crystal; space group; case; functional; remark; result
O vacancy with extra NH, near the a-SiO₂/a-InGaZnO₄ interface; -; depth in a-InGaZnO₄ = 6.4 Å, relative to interface 1; HSE06; "one site in one model; a nearby site is lower; a lower state of another sort isn't counted; a lower structure may be missing; the passivant doesn't stay bonded at the defect; includes a wider rearrangement of the stack; an unsure charge correction; not checked against measurements"; "passivation reaction energy (negative if exothermic) exchanging atoms with N₂ molecules and H₂ molecules, Fermi level at mid-gap of amorphous InGaZnO₄ -0.14 eV; passivation reaction energy ΔE (reactant NH₃, product H₂, negative if exothermic), E_F at amorphous InGaZnO₄ midgap 0.97 eV"
Ce:HfO₂ in the antipolar Pbca phase, 6.25 cation% Ce; -; epitaxially strained to the (001) plane of the polar phase at 0% biaxial strain, in its own lowest-energy orientation, single Hf₃₀Ce₂O₆₄ SQS; PBEsol; not checked against measurements; "shortest cell edge in the pseudocubic setting 5.027 Å; intermediate edge length of the pseudocubic cell 5.045 Å; longest pseudocubic lattice parameter 5.247 Å"
β-silicon nitride; -; vacant nitrogen site complexed with antisite silicon on the nitrogen sublattice, charge -1, spin 1/2, on the N site with 3 Si at a mean 1.74 Å and the N site with 3 Si at a mean 1.74 Å, about C1 symmetry, nucleus: Si with 3 N at 1.74 to 1.78 Å and 1 Si at 2.21 Å, 4.73 Å from the atom with the most spin; HSE06; "this charge is never the stable one; the isotropic part lacks core polarization"; "²⁹Si A-tensor principal component of least magnitude -175 MHz; ²⁹Si A-tensor principal component of second-largest magnitude -176 MHz; ²⁹Si HF tensor principal value A_ii (largest in magnitude) -217 MHz"
a single Al adatom at a B step (with a triangular microfacet) of Al(111); -; -; r2SCAN+rVV10; this method missed its lab check on metal adatoms; E_ad at the lower side of the step edge (isolated-atom reference, negative = stable) -3.468 eV
vacancy-compensated Bi-doped Pca2₁ ZrO₂, Bi on 12.5% of cation sites and vacancies on 3.12% of O sites; -; 0 GPa, one Zr₂₈Bi₄O₆₂ quasirandom supercell, spatially uniform +P to −P switching, cross-plane oxygen motion through Pbcm; r2SCAN+rVV10; -; "mean displacement of the anion sublattice relative to the cation sublattice 0.769 Å; path-averaged Z* per anion -2.07 e"
cleavage of nitrogen from surface-bound CH₃N, with CH₃ and N both staying adsorbed, on CoSi₂(111) terminated by silicon; -; -; RPBE//rev-vdW-DF2; "not checked against measurements; the surface itself rearranges"; reaction energy at infinite separation of the adsorbed species 0.48 eV
the gas-phase dissociative ionization e⁻ + n-C3F7OCH3 → CH3OCFCF2CF3⁺ + F + 2 e⁻; -; parent molecule: heptafluoropropyl methyl ether; PBE0-D3(BJ)//ωB97X-D3(BJ); -; 0 K thermochemical limit for the reaction 12.46 eV
gas-phase reaction Fe(CO)4(OH2) → Fe(CO)4 + H2O; -; -; PBE0-D3(BJ); -; "reactant Fe-O distance to the leaving group 2.102 Å; total WMBO to the leaving ligand 0.22; relaxed stretching force constant of the bond being broken 95 N/m; Bader charge of the leaving ligand in the reactant 0.09 e; electronic dissociation energy with fragments kept at their geometries in the reactant 113 kJ/mol"
N at the coincidence interface of Ir(111) with N-terminated WC-type TaN(0001); -; one solute per 1.02 nm² of interface, lattice-matched at 16:13 surface cells with a 13.9° twist, mismatch strain of 2.7% and 2.7% taken up by TaN; RPBE; "the same calculation in r2SCAN missed its lab check; an idealized interface, with no sites tried inside the TaN; the fracture surfaces are metastable"; Rice-Wang ΔW_sep per solute, solute retained on the cleaved Ir surface (< 0 embrittling) -2.49 eV
CH₃C(CH)CH₂* → CH₃CCH₂* + CH* on N/Ti-terminated TiN(100); -; -; RPBE//rev-vdW-DF2; not checked against measurements; reaction energy at infinite separation of the adsorbed species 1.31 eV
Al₈Mo₃; C2/m; antisite aluminum on the molybdenum sublattice, Wyckoff position 4i of Mo, β = 101° setting; RPBE + dilute-defect thermodynamics; not checked against measurements; effective energy of formation of the defect at low temperature, stoichiometric crystal 1.72 eV
Mo native oxide, modeled as a-MoO₃ with 4.1 OH/nm²; -; "tetrakis(dimethylamido)hafnium adsorbed on a full inhibitor layer of (dimethylamino)trimethylsilane (bound by SiMe3(NMe2) + H* → SiC3H9* + C2H7N; 2.7 per nm²), less one molecule per cell,, 1.46 nm² supercell"; HSE06-D3(BJ)//r2SCAN+rVV10; "not checked against measurements; one patch of a glass that a learned potential made"; adsorption energy for molecular (undissociated) adsorption, negative if favorable -1.25 eV
an isolated pair of neutral Ti and Hg atoms; -; lowest electronic state found; scalar-relativistic r2SCAN; -; "energy of the next electron configuration found above the lowest at 1.1 Å separation 0.98 eV; energy of the next electron configuration found above the lowest at 1.2 Å separation 0.89 eV; energy of the next electron configuration found above the lowest at 1.3 Å separation 0.49 eV; energy of the next electron configuration found above the lowest at 1.4 Å separation 0.10 eV; energy of the next electron configuration found above the lowest at 1.5 Å separation 0.21 eV; energy of the next electron configuration found above the lowest at 1.6 Å separation 0.47 eV"
hydroxylated cubic bixbyite In₂O₃(111) (initial bridging OH density 3.4 nm⁻²) at an adsorbed HF coverage of 4.5 nm⁻²; -; 1.78 nm² surface cell; r2SCAN+rVV10; "a rebuilt layer, which a real surface needn't reach; from a provisional projection"; "arithmetic mean of the H-O ICOHP over added H atoms bonded to 1 O -9.16 eV; avg. H-O bond order from ICOBI, added H on 1 O 0.75"
rutile tin dioxide; P4₂/mnm; interstitial oxygen, lowest-energy structure taken separately for each charge; r2SCAN; not checked against measurements; "relaxation volume ΔV_rel of the +1 charge state, Fermi energy at the valence band edge 8.5 Å^3; relaxation volume of the defect with charge +1, electron chemical potential at the CBM 17.0 Å^3"
dissociation of adsorbed CH₃NH into adsorbed CH₃ and NH on the Si-terminated C54 TiSi₂(111) surface; -; -; harmonic transition-state theory on RPBE//rev-vdW-DF2; a lower minimum than the products' lies just after the saddle; log10(k_rev/s⁻¹) at 300 °C, per site at unit coverages -4.1